DFT results

- decomposition of surface-bound CH3CHNH to surface-bound CH3CNH and hydrogen adatom on Rh(111): r2SCAN+rVV10//rev-vdW-DF2 (remark: not checked against measurements; the slab's lower magnetic state isn't used) reaction energy (each species adsorbed separately) -0.46 eV
- the reaction RuO(cymene)* → Ru(cymene)* + O* on Ru(0001), cymene: p-cymene: RPBE//rev-vdW-DF2 (remark: this method puts whole depositions too far uphill) reaction energy (each species adsorbed separately) -0.52 eV
- Si46N32C26H28 model of a-SiCN:H at 21 at% H, reaction Si-C + HF → Si-F + H-C of one molecule with one Si-C bond, average of 3 typical bonds: rev-vdW-DF2 on r2SCAN+rVV10 geometries (remark: the same calculation in r2SCAN+rVV10 missed its lab check on reaction energies; the glass is a bond-switching model; this glass's gap and easiest reactions may be those of defects; many such bonds gave no path) reaction energy (from the free gas and the empty glass, negative if favourable) 0.29 eV
- formation of MoNF3* and HF* from Mo(HF)NF3* on the Mo/N-terminated (001) facet of β-phase Mo2N: RPBE//rev-vdW-DF2 (remark: this method puts whole depositions too far uphill) reaction energy (each species adsorbed separately) 0.04 eV
- amorphous HfO2 surface bearing 6.7 OH groups per nm², reaction O-H* + Ru(EtCp)2 → O-Ru(EtCp)* + EtCpH (Ru(EtCp)2 = bis(ethylcyclopentadienyl)ruthenium) at a full inhibitor layer of (dimethylamino)trimethylsilane (bound by SiMe3(NMe2) + H* → SiC3H9* + C2H7N; 2.5 per nm²), slab cell with a surface area of 1.19 nm²: ωB97M-V//r2SCAN+rVV10 (remark: not checked against measurements; one patch of a glass that a learned potential made) reaction energy (from the separated reactants to the separated products) 1.54 eV
- the reaction AlH2(acac)* → AlH2* + acac* on Al/Co-terminated CoAl(110), acac: acetylacetonate: r2SCAN+rVV10//rev-vdW-DF2 (remark: this method puts whole depositions too far uphill; the slab's lower magnetic state isn't used) reaction energy (each species adsorbed separately) 1.03 eV
- the reaction cyclo[CH(SiCl)CHCHCHCH]* → cyclo[CH(Si)CHCHCHCH]* + Cl* on Si-terminated hexagonal MoSi2(10-11): optB88-vdW//rev-vdW-DF2 (remark: not checked against measurements) reaction energy (each species adsorbed separately) -0.40 eV
- reaction Al(N(CH3)2)(Cp)* → Al(N(CH3)2)* + (Cp)* on Al-terminated γ-TiAl(110): RPBE//rev-vdW-DF2 (remark: this method puts whole depositions too far uphill) reaction energy (each species adsorbed separately) 0.57 eV